Computed values

Cd2Hg2Mg2STe5 (No. 5) by HSEsol → calculated band gap E_g 1.2 eV
AgAsKRb (No. 11) by r2SCAN+rVV10 → ΔE_f -0.5 eV/atom